DFT results

When cinnabar-type mercuric selenide is calculated with GW (G0W0 from r2SCAN), the computed VBM–CBM gap is 1.5 eV. When HgSe (F-43m) is measured, the band gap is 0.0 eV (zero-gap material).
When CaMgIr4 [F-43m, #216] is calculated with HSE06 hybrid DFT, the computed VBM–CBM gap is 0.0 eV.
When Ba2AgBi [P4/mmm, #123] is calculated with HSE06 hybrid DFT, the computed VBM–CBM gap is 0.0 eV.
When C14H9N3O3 [P21] is calculated with HSE06 hybrid DFT, the computed VBM–CBM gap is 3.0 eV.
When TlCeCu2F8 [I422, #97] is calculated with HSE06 hybrid DFT, the computed VBM–CBM gap is 1.9 eV.
When Bi2Cu2ThO4Te2 [I4/mmm, #139] is calculated with r2SCAN meta-GGA, the computed VBM–CBM gap is 0.0 eV.
We ran r2SCAN meta-GGA on Ni2ZnGe2 [P-3m1, #164] and found that its computed VBM–CBM gap is 0.0 eV.
When La3BC2F2 [Pnma, #62] is calculated with HSE06 hybrid DFT, the computed VBM–CBM gap is 0.0 eV.
We ran HSE06 hybrid DFT on C20H14BrClN2O2 [P-1, #2] and found that its computed VBM–CBM gap is 3.4 eV.
When K4Ac3PaS8 [R-3m, #166] is calculated with HSE06 hybrid DFT, the computed VBM–CBM gap is 0.0 eV.
When lanthanum tetraphosphate [C2/c, #15] is calculated with HSE06 hybrid DFT, the computed VBM–CBM gap is 7.2 eV.
We ran HSE06 hybrid DFT on Sr2InAlTe5 [Cmc21] and found that its computed VBM–CBM gap is 1.3 eV.